DFT results

Q: What does r²SCAN+rVV10 give for Ru(acac)3 adsorbed on Ru(0001), with a full layer of H in fcc hollows (coverage 0.63 per nm², intact)?
A: The net Bader charge on the adsorbate is 0.18 e, the work function change on adsorption is -1.06 eV and the magnitude of the adsorbate's Hirshfeld spin moment is 1.21 μB.